Computed values

B3 magnesium telluride, Na on the Mg site (Na_Mg), 1/16 substitution by PBEsol (remark: doubtful) => net spin magnetic moment per cell 0.984 Bohr magnetons
cotunnite HfO2 (Pnma), Cd substituting for Hf, 1 in 8 by TASK => net spin magnetic moment per cell 1.996 Bohr magnetons, largest local magnetic moment (spin contribution) 0.389 Bohr magnetons
ordered MgS0.25Te0.75 (Pmn2_1, #31), Ga on the Mg site (Ga_Mg) (site 3 of 3), 1/16 substitution by TM => net spin magnetic moment per cell 0.992 Bohr magnetons, largest local magnetic moment (spin contribution) 0.242 Bohr magnetons
LiAlSi2O6 (C222, #21), Hg on the Al site (Hg_Al), 1/4 substitution by MS1 => net spin magnetic moment per cell 1 Bohr magnetons, largest local magnetic moment (spin contribution) 0.213 Bohr magnetons
Na2SrPbCl6 (R3, #146), neutral H at an interstitial site (H_i), simulation box of 40 atoms by r2SCAN => net spin magnetic moment per cell 1 Bohr magnetons, largest local magnetic moment (spin contribution) 0.347 Bohr magnetons
LaO2 (Immm, #71), Zr on the La site (Zr_La), 1/10 substitution by r²SCAN-L => net spin magnetic moment per cell 1 Bohr magnetons, largest local magnetic moment (spin contribution) 0.291 Bohr magnetons
platinum monosulfide (P4_2/m, #84), W on the Pt site (W_Pt) (site 3 of 3), 1/16 substitution by r2SCAN => net spin magnetic moment per cell 3.926 Bohr magnetons, largest local magnetic moment (spin contribution) 2.083 Bohr magnetons
GaAl5P3Sb3 (Pmm2, #25), neutral Al monovacancy (V_Al) (next to 4 P), simulation box of 24 atoms by rev-vdW-DF2 (remark: doubtful) => net spin magnetic moment per cell 0.031 Bohr magnetons, largest local magnetic moment (spin contribution) 0.003 Bohr magnetons
Y2MnS4 (Cmc2_1, #36), neutral S monovacancy (V_S) (site 3 of 4), simulation box of 28 atoms by GAM (remark: not the ground state) => net spin magnetic moment per cell 18 Bohr magnetons, largest local magnetic moment (spin contribution) 4.423 Bohr magnetons
La3CuGeS7 (P6_3, #173), P on the S site (P_S) (site 2 of 3), 1/14 substitution by r²SCAN+D3(BJ)-ATM => net spin magnetic moment per cell 1 Bohr magnetons, largest local magnetic moment (spin contribution) 0.283 Bohr magnetons
Li5NBr2 (Immm, #71), neutral native Br interstitial (Br_i), simulation box of 40 atoms by r²SCAN+D3(BJ)-ATM => net spin magnetic moment per cell 1 Bohr magnetons, largest local magnetic moment (spin contribution) 0.675 Bohr magnetons
Ba2HfS4 (P2_1/m, #11), neutral Hf-on-Ba antisite defect (Hf_Ba) (6-fold site), simulation box of 28 atoms by r2SCAN => net spin magnetic moment per cell 2 Bohr magnetons, largest local magnetic moment (spin contribution) 0.704 Bohr magnetons